| Formula | Case | Functional | Remark | Stable charge state at the VBM of amorphous InGaZnO$_{4}$ [e] | Stable charge state at the CBM of amorphous InGaZnO$_{4}$ [e] |
|---|---|---|---|---|---|
| Si-site Ga near the a-SiO$_{2}$/a-InGaZnO$_{4}$ interface | 1.3 Å deep in the a-SiO$_{2}$ layer measured from interface 1, bonded to 4 O | HISS | one site in one model; shallow levels aren't counted | 1 | -1 |
| a Ga vacancy with added 3 H near the interface of amorphous Al2O3 on amorphous InGaZnO4 | 2.2 Å into the amorphous InGaZnO4 from interface 1 | TASK | one site in one model; shallow levels aren't counted; the passivant doesn't stay bonded at the defect; the defect moves or rebonds away from this site; includes a wider rearrangement of the stack; its depth differs with its charge | 2 | 0.00 |